{"compound": "amorphous HfO2 on amorphous SiO2", "system": "O vacancy with added F (charge +1; 0.1 Å into the amorphous HfO2 from the interface; nearest its centre are F at 0.0 Å, Si at 1.6 Å and Hf at 2.3 Å) in a stack", "method": "PBEsol on HSE06 geometries", "remark": "atoms' shifts narrowly missed their lab check; one small model of the interface", "defect-induced chemical shift of the oxygen 1s binding energy (initial state, one atom, lower-valued of 2 environments at 3.5 Å from the defect centre) [eV]": 0.16, "defect-induced chemical shift of the oxygen 1s binding energy (initial state, one atom, higher-valued of 2 environments at 3.5 Å from the defect centre) [eV]": 0.38, "defect-induced initial-state Hf 4f core-level shift for one atom 3.5 Å from the defect center [eV]": 0.07, "defect-induced initial-state O 1s core-level shift for one atom 3.6 Å from the defect center [eV]": 0.19}
{"compound": "SiO2 on Si(001) (model 2)", "system": "regular Si-Si bond with added H (charge 0; spin moment 1 μB; 1.8 Å into the Si from the interface; nearest its centre are Si at 0.9 Å, Si at 2.3 Å and H at 2.6 Å) in a stack", "method": "PBEsol on HSE06 geometries", "remark": "atoms' shifts narrowly missed their lab check; one small model of the interface; atoms move off their sites; the passivant doesn't stay bonded at the defect; the named bond stays whole, and another breaks", "defect-induced initial-state O 1s core-level shift for one atom 4.3 Å from the defect center [eV]": -0.05, "defect-induced initial-state Si 2p core-level shift for one atom 4.3 Å from the defect center [eV]": -0.05, "mean initial-state Si 2p core-level shift (CLS) in binding energy due to the defect for 2 atoms at 4.6 Å from its centre [eV]": -0.08, "defect-induced initial-state Si 2p core-level shift for one atom 5.1 Å from the defect center [eV]": 0.02, "defect-induced initial-state Si 2p core-level shift for one atom 5.2 Å from the defect center [eV]": 0.00, "defect-induced initial-state Si 2p core-level shift for one atom 5.7 Å from the defect center [eV]": -0.38}
{"compound": "monoclinic HfO₂(010) slab contacted on both sides by TiN(001), with a surplus of 3.7 O atoms nm⁻²", "system": "Nb on Hf's site (2.9 Å into the monoclinic HfO2(010) from the electrode's outer plane; nearest its centre are Nb at 0.0 Å, O at 1.8 Å and O at 1.9 Å) in a stack", "method": "PBEsol on r2SCAN geometries", "remark": "atoms' shifts narrowly missed their lab check; one small model of the interface", "defect-induced initial-state O 1s core-level shift for one atom 1.8 Å from the defect center [eV]": 0.56, "defect-induced initial-state O 1s core-level shift for one atom 1.9 Å from the defect center [eV]": 0.40, "defect-induced initial-state O 1s core-level shift for one atom 2.0 Å from the defect center [eV]": 0.31, "defect-induced initial-state O 1s core-level shift for one atom 2.1 Å from the defect center [eV]": 0.19, "mean initial-state O 1s core-level shift (CLS) in binding energy due to the defect for 2 atoms at 2.2 Å from its centre [eV]": 0.04, "defect-induced initial-state N 1s core-level shift for one atom 3.2 Å from the defect center [eV]": -0.06}
{"compound": "SiO2 on the polar faces of 4H-SiC", "system": "interstitial C (charge +2; 1.4 Å into the amorphous SiO2 from the interface at the Si face (0001) of 4H-SiC; nearest its centre are C at 0.0 Å, H at 1.1 Å and O at 1.2 Å) in a stack", "method": "PBEsol on HSE06 geometries", "remark": "atoms' shifts narrowly missed their lab check; one small model of the interface; a bond of the stack has broken", "defect-induced initial-state O 1s core-level shift for one atom 1.2 Å from the defect center [eV]": 3.84, "defect-induced initial-state Si 2p core-level shift for one atom 1.9 Å from the defect center [eV]": 0.83, "defect-induced initial-state O 1s core-level shift for one atom 2.5 Å from the defect center [eV]": 1.38, "defect-induced initial-state O 1s core-level shift for one atom 2.6 Å from the defect center [eV]": 1.39, "defect-induced initial-state Si 2p core-level shift for one atom 2.7 Å from the defect center [eV]": 1.20, "defect-induced initial-state O 1s core-level shift for one atom 2.7 Å from the defect center [eV]": 1.44}
{"compound": "amorphous SiO₂ capped with amorphous Al₂O₃", "system": "interstitial H (charge +1; 1.5 Å into the amorphous SiO2 from the interface; nearest its centre are H at 0.0 Å, O at 1.0 Å and O at 2.0 Å) in a stack", "method": "PBEsol on HSE06 geometries", "remark": "atoms' shifts narrowly missed their lab check; one small model of the interface; includes a wider rearrangement of the stack", "defect-induced chemical shift of the oxygen 1s binding energy (initial state, one atom, lower-valued of 2 environments at 3.5 Å from the defect centre) [eV]": 0.09, "defect-induced chemical shift of the oxygen 1s binding energy (initial state, one atom, higher-valued of 2 environments at 3.5 Å from the defect centre) [eV]": 0.51, "defect-induced initial-state O 1s core-level shift for one atom 3.6 Å from the defect center [eV]": 0.81, "defect-induced initial-state Si 2p core-level shift for one atom 3.7 Å from the defect center [eV]": 0.10}
{"compound": "amorphous InGaZnO₄ capped with amorphous SiO₂", "system": "O vacancy with added N (charge -1; 0.9 Å into the amorphous InGaZnO4 from the interface; nearest its centre are N at 0.0 Å, Si at 1.7 Å and Ga at 1.9 Å) in a stack", "method": "PBEsol on HSE06 geometries", "remark": "atoms' shifts narrowly missed their lab check; one small model of the interface", "defect-induced initial-state O 1s core-level shift for one atom 3.6 Å from the defect center [eV]": -0.45, "defect-induced initial-state In 3d core-level shift for one atom 3.6 Å from the defect center [eV]": -0.24}
{"compound": "amorphous Al₂O₃ capped with amorphous HfO₂", "system": "interstitial H (charge -1; 4.2 Å into the amorphous HfO2 from the interface; nearest its centre are H at 0.0 Å, Hf at 2.0 Å and Hf at 2.0 Å) in a stack", "method": "PBEsol on HSE06 geometries", "remark": "atoms' shifts narrowly missed their lab check; one small model of the interface; includes a wider rearrangement of the stack", "defect-induced initial-state O 1s core-level shift for one atom 3.3 Å from the defect center [eV]": -0.08, "defect-induced initial-state O 1s core-level shift for one atom 3.6 Å from the defect center [eV]": -0.40, "defect-induced initial-state O 1s core-level shift for one atom 3.7 Å from the defect center [eV]": 0.11}
{"compound": "(001) silicon with HfO₂ over an interlayer of SiO₂", "system": "Si dangling bond (backed by two Si and one O) with added Br (charge 0; 0.2 Å into the Si from the Si/SiO2 interface at the channel's upper face; nearest its centre are Br at 1.1 Å, Si at 1.1 Å and O at 2.4 Å) in a stack", "method": "PBEsol on HSE06 geometries", "remark": "atoms' shifts narrowly missed their lab check; one small model of the interface", "defect-induced initial-state O 1s core-level shift for one atom 3.4 Å from the defect center [eV]": -0.01, "defect-induced initial-state Si 2p core-level shift for one atom 3.6 Å from the defect center [eV]": -0.02, "mean initial-state Si 2p core-level shift (CLS) in binding energy due to the defect for 2 atoms at 3.8 Å from its centre [eV]": 0.01, "defect-induced initial-state O 1s core-level shift for one atom 3.8 Å from the defect center [eV]": -0.03, "defect-induced initial-state O 1s core-level shift for one atom 3.9 Å from the defect center [eV]": -0.05, "defect-induced chemical shift of the silicon 2p binding energy (initial state, one atom, lower-valued of 2 environments at 4.0 Å from the defect centre) [eV]": 0.04}
{"compound": "amorphous In₃GaZn₂O₈ capped with amorphous HfO₂", "system": "N on O's site with added H (charge +2; 1.6 Å into the amorphous In3GaZn2O8 from the interface; nearest its centre are H at 0.5 Å, N at 0.5 Å and O at 1.7 Å) in a stack", "method": "PBEsol on HSE06 geometries", "remark": "atoms' shifts narrowly missed their lab check; one small model of the interface; includes a wider rearrangement of the stack; a lower structure may be missing", "defect-induced initial-state O 1s core-level shift for one atom 3.4 Å from the defect center [eV]": 0.27, "defect-induced initial-state Hf 4f core-level shift for one atom 3.5 Å from the defect center [eV]": 0.08, "defect-induced initial-state O 1s core-level shift for one atom 3.5 Å from the defect center [eV]": 0.12, "defect-induced chemical shift of the oxygen 1s binding energy (initial state, one atom, lower-valued of 2 environments at 3.7 Å from the defect centre) [eV]": 0.00, "defect-induced chemical shift of the oxygen 1s binding energy (initial state, one atom, higher-valued of 2 environments at 3.7 Å from the defect centre) [eV]": 0.57}
{"compound": "o-Hf₀.₅Zr₀.₅O₂ layer with TiN(111) contacts on both sides and a surplus of 5.6 O atoms per nm²", "system": "C on O's site (1.4 Å outside the electrode's outer plane that the polarization points towards; nearest its centre are C at 0.0 Å, Ti at 2.1 Å and Hf at 2.1 Å) in a stack", "method": "PBEsol on r2SCAN geometries", "remark": "atoms' shifts narrowly missed their lab check; one small model of the interface; the oxide has a head-to-head domain wall", "defect-induced initial-state O 1s core-level shift for one atom 3.4 Å from the defect center [eV]": -0.09}
{"compound": "Al2O3 on Al0.25Ga0.75N(0001)", "system": "O vacancy (charge +1; spin moment 1 μB; 3.2 Å into the amorphous Al2O3 from the interface at the N face (000-1) of Al0.25Ga0.75N; nearest its centre are Al at 1.9 Å, Al at 2.4 Å and O at 2.4 Å) in a stack", "method": "PBEsol on HSE06 geometries", "remark": "atoms' shifts narrowly missed their lab check; one small model of the interface; the glass has partly ordered", "defect-induced initial-state O 1s binding-energy shift averaged over 2 atoms 2.7 Å from the defect center (higher-valued of 2 site types at that distance) [eV]": 0.80, "defect-induced initial-state Al 2p core-level shift for one atom 2.8 Å from the defect center [eV]": 0.52, "defect-induced chemical shift of the oxygen 1s binding energy (initial state, one atom, lower-valued of 2 environments at 2.9 Å from the defect centre) [eV]": 0.54, "defect-induced chemical shift of the oxygen 1s binding energy (initial state, one atom, higher-valued of 2 environments at 2.9 Å from the defect centre) [eV]": 0.60, "defect-induced chemical shift of the oxygen 1s binding energy (initial state, one atom, lower-valued of 2 environments at 3.0 Å from the defect centre) [eV]": 0.40, "defect-induced chemical shift of the oxygen 1s binding energy (initial state, one atom, higher-valued of 2 environments at 3.0 Å from the defect centre) [eV]": 0.60}
{"compound": "amorphous ZrO2 between TiN(001) electrodes with 5.2 more O per nm²", "system": "interstitial O (1.9 Å into the amorphous ZrO2 from the electrode's outer plane; nearest its centre are O at 0.0 Å, Ti at 2.0 Å and Ti at 2.0 Å) in a stack", "method": "PBEsol on r2SCAN geometries", "remark": "atoms' shifts narrowly missed their lab check; one small model of the interface; includes a wider rearrangement of the stack", "defect-induced chemical shift of the oxygen 1s binding energy (initial state, one atom, higher-valued of 2 environments at 3.2 Å from the defect centre) [eV]": 0.03, "defect-induced initial-state O 1s core-level shift for one atom 3.4 Å from the defect center [eV]": 0.02, "defect-induced initial-state O 1s core-level shift for one atom 3.5 Å from the defect center [eV]": 0.07}
{"compound": "amorphous Al₂O₃ capped with amorphous ZrO₂", "system": "O vacancy (charge +2; 3.1 Å into the amorphous ZrO2 from the interface; nearest its centre are Zr at 2.3 Å, O at 2.4 Å and Zr at 2.5 Å) in a stack", "method": "PBEsol on HSE06 geometries", "remark": "atoms' shifts narrowly missed their lab check; one small model of the interface; includes a wider rearrangement of the stack", "defect-induced initial-state O 1s core-level shift for one atom 3.0 Å from the defect center [eV]": 0.16, "defect-induced initial-state O 1s core-level shift for one atom 3.2 Å from the defect center [eV]": 0.30, "defect-induced O 1s core-level binding energy shift (initial-state approximation, single atom at 3.3 Å from the defect centre, 3rd highest in value of 3 groups there) [eV]": 0.21, "initial-state O 1s core-electron binding energy shift (ΔCEBE) induced by the defect on one atom lying 3.3 Å from its centre, the 2nd of 3 classes at that radius from highest to lowest value [eV]": 0.29, "initial-state O 1s core-electron binding energy shift (ΔCEBE) induced by the defect on one atom lying 3.3 Å from its centre, the highest in value of 3 classes at that radius [eV]": 0.44, "defect-induced chemical shift of the oxygen 1s binding energy (initial state, one atom, lower-valued of 2 environments at 3.6 Å from the defect centre) [eV]": 0.07}
{"compound": "amorphous Al2O3 on amorphous InGaZnO4", "system": "O vacancy (charge 0; 5.1 Å into the amorphous Al2O3 from the interface; nearest its centre are Al at 1.5 Å, Al at 2.0 Å and Al at 2.1 Å) in a stack", "method": "PBEsol on HSE06 geometries", "remark": "atoms' shifts narrowly missed their lab check; one small model of the interface", "defect-induced initial-state O 1s core-level shift for one atom 3.1 Å from the defect center [eV]": 0.00, "defect-induced initial-state O 1s core-level shift for one atom 3.3 Å from the defect center [eV]": 0.12, "defect-induced initial-state Al 2p core-level shift for one atom 3.4 Å from the defect center [eV]": 0.14, "defect-induced initial-state Al 2p core-level shift for one atom 3.7 Å from the defect center [eV]": 0.05, "defect-induced initial-state Al 2p core-level shift for one atom 3.8 Å from the defect center [eV]": 0.01}
{"compound": "amorphous InGaZnO₄ capped with amorphous HfO₂", "system": "O vacancy (charge 0; 6.5 Å into the amorphous InGaZnO4 from the interface; nearest its centre are Ga at 1.6 Å, In at 1.9 Å and Zn at 2.2 Å) in a stack", "method": "PBEsol on HSE06 geometries", "remark": "atoms' shifts narrowly missed their lab check; one small model of the interface", "defect-induced chemical shift of the oxygen 1s binding energy (initial state, one atom, higher-valued of 2 environments at 3.0 Å from the defect centre) [eV]": 0.09, "defect-induced initial-state O 1s core-level shift for one atom 3.1 Å from the defect center [eV]": 0.09, "defect-induced initial-state O 1s core-level shift for one atom 3.2 Å from the defect center [eV]": -0.19, "defect-induced initial-state O 1s core-level shift for one atom 3.3 Å from the defect center [eV]": 0.03, "defect-induced chemical shift of the oxygen 1s binding energy (initial state, one atom, lower-valued of 2 environments at 3.4 Å from the defect centre) [eV]": 0.05, "defect-induced chemical shift of the oxygen 1s binding energy (initial state, one atom, higher-valued of 2 environments at 3.4 Å from the defect centre) [eV]": 0.24}
{"compound": "Al₂O₃ on arsenic-terminated (001) In₀.₅Ga₀.₅As", "system": "As dangling bond (backed by one Al, one Ga and one In) (charge +1; 0.9 Å into the In0.5Ga0.5As from the interface; nearest its centre are As at 0.0 Å, As at 2.5 Å and Ga at 2.6 Å) in a stack", "method": "PBEsol on HSE06 geometries", "remark": "atoms' shifts narrowly missed their lab check; one small model of the interface; the alloy is an ordered stand-in; atoms move off their sites; the defect has rebonded away from its first site", "defect-induced initial-state O 1s core-level shift for one atom 3.1 Å from the defect center [eV]": 0.43, "mean initial-state O 1s core-level shift (CLS) in binding energy due to the defect for 2 atoms at 3.4 Å from its centre [eV]": 0.21, "defect-induced initial-state O 1s core-level shift for one atom 3.6 Å from the defect center [eV]": 0.27, "defect-induced initial-state Al 2p core-level shift for one atom 3.8 Å from the defect center [eV]": 0.34, "defect-induced As 3d core-level binding energy shift (initial-state approximation, single atom at 4.0 Å from the defect centre, 3rd highest in value of 3 groups there) [eV]": 0.05, "initial-state As 3d core-electron binding energy shift (ΔCEBE) induced by the defect on one atom lying 4.0 Å from its centre, the 2nd of 3 classes at that radius from highest to lowest value [eV]": 0.15}
{"compound": "SiO₂ on Si₀.₇₅Ge₀.₂₅(001) biaxially strained to the Si lattice constant", "system": "O vacancy (charge 0; 3.0 Å into the amorphous SiO2 from the interface; nearest its centre are Si at 1.3 Å, Si at 1.4 Å and O at 2.4 Å) in a stack", "method": "PBEsol on HSE06 geometries", "remark": "atoms' shifts narrowly missed their lab check; one small model of the interface; the alloy is an ordered stand-in", "defect-induced initial-state O 1s core-level shift for one atom 3.4 Å from the defect center [eV]": 0.03, "defect-induced initial-state Si 2p core-level shift for one atom 3.6 Å from the defect center [eV]": -0.01, "mean initial-state O 1s core-level shift (CLS) in binding energy due to the defect for 2 atoms at 3.6 Å from its centre [eV]": -0.03, "defect-induced initial-state Si 2p core-level shift for one atom 3.7 Å from the defect center [eV]": 0.04, "defect-induced initial-state Si 2p core-level shift for one atom 3.9 Å from the defect center [eV]": 0.08, "defect-induced initial-state Si 2p core-level shift for one atom 4.0 Å from the defect center [eV]": 0.01}
{"compound": "amorphous Al₂O₃ film on a monolayer of MoS₂", "system": "O dangling bond (backed by one Al) (charge -1; 1.3 Å into the amorphous Al2O3 from the interface; nearest its centre are O at 0.0 Å, Al at 1.7 Å and Al at 1.9 Å) in a stack", "method": "PBEsol on HSE06+D3(BJ) geometries", "remark": "atoms' shifts narrowly missed their lab check; one small model of the interface", "defect-induced initial-state O 1s core-level shift for one atom 3.6 Å from the defect center [eV]": -0.38, "defect-induced initial-state Al 2p core-level shift for one atom 3.6 Å from the defect center [eV]": -0.52}
{"compound": "amorphous HfO₂ film on a monolayer of WS₂", "system": "O dangling bond (backed by three Hf) (charge -1; 2.0 Å into the amorphous HfO2 from the interface; nearest its centre are O at 0.0 Å, Hf at 2.2 Å and Hf at 2.2 Å) in a stack", "method": "PBEsol on HSE06+D3(BJ) geometries", "remark": "atoms' shifts narrowly missed their lab check; one small model of the interface", "mean initial-state O 1s core-level shift (CLS) in binding energy due to the defect for 2 atoms at 3.0 Å from its centre [eV]": -0.24, "defect-induced initial-state O 1s core-level shift for one atom 3.1 Å from the defect center [eV]": -0.22, "defect-induced chemical shift of the oxygen 1s binding energy (initial state, one atom, lower-valued of 2 environments at 3.2 Å from the defect centre) [eV]": -0.26, "defect-induced chemical shift of the oxygen 1s binding energy (initial state, one atom, higher-valued of 2 environments at 3.2 Å from the defect centre) [eV]": -0.15, "defect-induced initial-state Hf 4f core-level shift for one atom 3.7 Å from the defect center [eV]": -0.17, "mean initial-state O 1s core-level shift (CLS) in binding energy due to the defect for 2 atoms at 3.8 Å from its centre [eV]": -0.28}
{"compound": "amorphous InGa₃Zn₂O₈ capped with amorphous HfO₂", "system": "O vacancy (charge 0; 4.1 Å into the amorphous InGa3Zn2O8 from the interface; nearest its centre are In at 1.8 Å, In at 1.9 Å and O at 2.4 Å) in a stack", "method": "PBEsol on HSE06 geometries", "remark": "atoms' shifts narrowly missed their lab check; one small model of the interface; includes a wider rearrangement of the stack", "defect-induced initial-state O 1s core-level shift for one atom 3.3 Å from the defect center [eV]": 0.06, "defect-induced initial-state Zn 2p core-level shift for one atom 3.3 Å from the defect center [eV]": 0.08, "defect-induced initial-state Zn 2p core-level shift for one atom 3.5 Å from the defect center [eV]": 0.17, "defect-induced initial-state O 1s core-level shift for one atom 3.5 Å from the defect center [eV]": 0.14, "defect-induced initial-state O 1s core-level shift for one atom 3.6 Å from the defect center [eV]": -0.12}
{"compound": "SiO₂-covered Si₃N₄", "system": "O vacancy (charge 0; 2.7 Å into the amorphous SiO2 from the interface; nearest its centre are Si at 1.4 Å, Si at 1.5 Å and O at 2.4 Å) in a stack", "method": "PBEsol on HSE06 geometries", "remark": "atoms' shifts narrowly missed their lab check; one small model of the interface", "defect-induced chemical shift of the oxygen 1s binding energy (initial state, one atom, lower-valued of 2 environments at 2.7 Å from the defect centre) [eV]": -0.05, "defect-induced chemical shift of the oxygen 1s binding energy (initial state, one atom, higher-valued of 2 environments at 2.7 Å from the defect centre) [eV]": 0.03, "defect-induced initial-state O 1s core-level shift for one atom 3.3 Å from the defect center [eV]": 0.09, "mean initial-state Si 2p core-level shift (CLS) in binding energy due to the defect for 2 atoms at 3.6 Å from its centre [eV]": -0.04, "defect-induced initial-state Si 2p core-level shift for one atom 3.7 Å from the defect center [eV]": 0.00, "defect-induced initial-state O 1s core-level shift for one atom 3.7 Å from the defect center [eV]": 0.08}
{"compound": "amorphous InGaZn₄O₇ capped with amorphous Al₂O₃", "system": "O vacancy with added 2 H (charge +4; 0.1 Å into the amorphous InGaZn4O7 from the interface; nearest its centre are O at 1.6 Å, Zn at 1.8 Å and O at 2.0 Å) in a stack", "method": "PBEsol on HSE06 geometries", "remark": "atoms' shifts narrowly missed their lab check; one small model of the interface; includes a wider rearrangement of the stack; the passivant doesn't stay bonded at the defect", "defect-induced initial-state O 1s core-level shift for one atom 1.6 Å from the defect center [eV]": 2.03, "defect-induced initial-state Zn 2p core-level shift for one atom 1.8 Å from the defect center [eV]": 1.99, "defect-induced initial-state O 1s core-level shift for one atom 2.0 Å from the defect center [eV]": 2.31, "defect-induced initial-state Al 2p core-level shift for one atom 2.0 Å from the defect center [eV]": 1.87, "defect-induced initial-state Zn 2p core-level shift for one atom 2.3 Å from the defect center [eV]": 1.34, "defect-induced initial-state O 1s core-level shift for one atom 2.6 Å from the defect center [eV]": 1.71}
{"compound": "layer of (100)-oriented o-Hf₀.₅Zr₀.₅O₂ with an amorphous SiO₂ underlayer", "system": "O vacancy (charge +2; 3.3 Å into the amorphous SiO2 from the interface; nearest its centre are Si at 2.2 Å, O at 2.3 Å and O at 2.7 Å) in a stack", "method": "PBEsol on HSE06 geometries", "remark": "atoms' shifts narrowly missed their lab check; one small model of the interface; the alloy is an ordered stand-in", "defect-induced chemical shift of the oxygen 1s binding energy (initial state, one atom, higher-valued of 2 environments at 3.6 Å from the defect centre) [eV]": 1.03, "defect-induced initial-state Si 2p core-level shift for one atom 3.6 Å from the defect center [eV]": 0.98, "defect-induced initial-state Si 2p core-level shift for one atom 3.7 Å from the defect center [eV]": 0.76, "defect-induced initial-state O 1s core-level shift for one atom 3.7 Å from the defect center [eV]": 1.16, "defect-induced initial-state Si 2p core-level shift for one atom 3.8 Å from the defect center [eV]": 1.48}